crystal  symmetry  system  method  result
Ge7C(010) slab  Cm  5.7 Å film  PBEsol  average nearest-neighbor distance 2.224 Å; film thickness (nucleus to nucleus) 4.901 Å; minimum interatomic distance 1.882 Å
ordered Ba0.5Sr0.5ZrO3(100) slab  I-42m  8.7 Å film  PBEsol  average nearest-neighbor distance 2.130 Å; film thickness (nucleus to nucleus) 7.774 Å; minimum interatomic distance 1.920 Å
GeSb2Te4(10-11) slab  R-3m  3.7 Å film  PBEsol  average nearest-neighbor distance 2.880 Å; film thickness (nucleus to nucleus) 3.891 Å; minimum interatomic distance 2.839 Å
Fe2PtCo(110) slab  Pmmm  4.2 Å film  PBEsol  average nearest-neighbor distance 2.387 Å; film thickness (nucleus to nucleus) 2.285 Å; minimum interatomic distance 2.333 Å
ordered Mg0.25Zn0.75O(11-20) slab  P3m1  4.9 Å film  PBEsol  average nearest-neighbor distance 1.901 Å; film thickness (nucleus to nucleus) 3.292 Å; minimum interatomic distance 1.856 Å
ordered AlP0.4As0.6(100) slab  I-4m2  5.9 Å film  r2SCAN  average nearest-neighbor distance 2.383 Å; film thickness (nucleus to nucleus) 4.438 Å; minimum interatomic distance 2.332 Å
AlB2-type NbB2  P6/mmm  (10-11) surface, 12.5 Å film  r2SCAN  average nearest-neighbor distance 1.972 Å; film thickness (nucleus to nucleus) 11.04 Å; minimum interatomic distance 1.702 Å
Sb2Se2Te  R3m  sheet, 2 layers  PBE+D3(BJ)  average nearest-neighbor distance 2.909 Å; thickness excluding van der Waals radii 16.55 Å; mean interlayer spacing ⟨d⟩ 9.585 Å
PbSn4Se5  I4/mmm  (110) surface, 6.0 Å film  r2SCAN  average nearest-neighbor distance 2.729 Å; film thickness (nucleus to nucleus) 2.858 Å; minimum interatomic distance 2.706 Å
B20 NiSi  P213  (001) surface, 8.9 Å film  PBEsol  average nearest-neighbor distance 2.309 Å; film thickness (nucleus to nucleus) 7.635 Å; minimum interatomic distance 2.254 Å
SrCdGeTe4  -  (100) surface slab, about 13 Å thick (on the ordered crystal's own axes), with S for the outermost Te  PBE  average nearest-neighbor distance 2.653 Å; thickness excluding van der Waals radii 10.67 Å; first-neighbor distance from a substitutional site to the film's host atoms 2.249 Å
LaMn2Si2(101) slab  I4/mmm  7.4 Å film  PBEsol  average nearest-neighbor distance 2.442 Å; film thickness (nucleus to nucleus) 6.111 Å; minimum interatomic distance 2.272 Å
orthorhombic Ni2Si(010) slab  -  7.4 Å film  PBEsol  average nearest-neighbor distance 2.282 Å; film thickness (nucleus to nucleus) 5.666 Å; minimum interatomic distance 2.249 Å
ScHf2C3(10-10) slab  P-3m1  8.5 Å film  PBEsol  average nearest-neighbor distance 2.173 Å; film thickness (nucleus to nucleus) 7.138 Å; minimum interatomic distance 2.104 Å
GaN  -  (110) film, about 11 Å thick, with Al for the outermost Ga  PBEsol  average nearest-neighbor distance 1.891 Å; thickness excluding van der Waals radii 9.477 Å; first-neighbor distance from a substitutional site to the film's host atoms 1.798 Å
fluorite-type Al2Cu(110) slab  -  6.1 Å film  PBEsol  average nearest-neighbor distance 2.466 Å; film thickness (nucleus to nucleus) 4.021 Å; minimum interatomic distance 2.465 Å
In2PAs  Pmn21  (100) surface, 8.6 Å film  PBE  average nearest-neighbor distance 2.580 Å; film thickness (nucleus to nucleus) 7.105 Å; minimum interatomic distance 2.546 Å
Ti2AgZn(110) slab  P4/mmm  8.0 Å film  PBEsol  average nearest-neighbor distance 2.714 Å; film thickness (nucleus to nucleus) 5.939 Å; minimum interatomic distance 2.669 Å
Ti3CN2(100) slab  P2_1/m  15.7 Å film  PBE  average nearest-neighbor distance 2.055 Å; film thickness (nucleus to nucleus) 14.47 Å; minimum interatomic distance 1.922 Å
ordered In0.75Ga0.25S  -  2D sheet  PBEsol  average nearest-neighbor distance 2.447 Å; thickness excluding van der Waals radii 5.147 Å; length of lattice vector a 3.764 Å; lattice constant b 6.534 Å; mean In–neighbor distance (4 nearest neighbors) 2.558 Å; mean Ga–neighbor distance (4 nearest neighbors) 2.436 Å
ordered Sc0.6In0.4N(110) slab  I4/mmm  9.1 Å film  PBEsol  average nearest-neighbor distance 2.205 Å; film thickness (nucleus to nucleus) 6.936 Å; minimum interatomic distance 2.146 Å
Cu2SnBi  P-6m2  (11-20) surface, 4.2 Å film  PBEsol  average nearest-neighbor distance 2.530 Å; film thickness (nucleus to nucleus) 2.535 Å; minimum interatomic distance 2.460 Å
Pt(001) slab  -  17.6 Å film  PBEsol  average nearest-neighbor distance 2.750 Å; film thickness (nucleus to nucleus) 15.54 Å; minimum interatomic distance 2.729 Å
ordered Sb2Se1.5Te1.5(010) slab  C2/m  4.1 Å film  PBEsol  average nearest-neighbor distance 2.642 Å; film thickness (nucleus to nucleus) 4.308 Å; minimum interatomic distance 2.548 Å
BaSrHgAs2(11-20) slab  P3m1  9.2 Å film  PBEsol  average nearest-neighbor distance 2.836 Å; film thickness (nucleus to nucleus) 7.939 Å; minimum interatomic distance 2.504 Å
Hf2ZrNb2S10  Cm  2D sheet, 2 layers  PBE+D3(BJ)  average nearest-neighbor distance 2.502 Å; thickness excluding van der Waals radii 8.841 Å; mean interlayer spacing ⟨d⟩ 5.747 Å
CoNiGe2Si2(11-20) slab  R3m  7.8 Å film  PBEsol  average nearest-neighbor distance 2.341 Å; film thickness (nucleus to nucleus) 6.110 Å; minimum interatomic distance 2.276 Å
CsCl-type ScCd(110) slab  -  14.8 Å film  PBEsol  average nearest-neighbor distance 3.004 Å; film thickness (nucleus to nucleus) 12.30 Å; minimum interatomic distance 2.987 Å
1T-SnSe2  P-3m1  sheet, 1 layer  r2SCAN+D3(BJ)  average nearest-neighbor distance 2.712 Å; thickness excluding van der Waals radii 3.155 Å; length of lattice vector a 3.820 Å
ordered CuGa0.5Al0.5O2(11-20) slab  P-3m1  4.4 Å film  PBE  average nearest-neighbor distance 1.832 Å; film thickness (nucleus to nucleus) 3.121 Å; minimum interatomic distance 1.768 Å
YPb3(111) slab  Pm-3m  8.5 Å film  PBE  average nearest-neighbor distance 3.325 Å; film thickness (nucleus to nucleus) 5.841 Å; minimum interatomic distance 3.200 Å
NiCu2Al(11-20) slab  R-3m  3.9 Å film  PBEsol  average nearest-neighbor distance 2.431 Å; film thickness (nucleus to nucleus) 3.009 Å; minimum interatomic distance 2.205 Å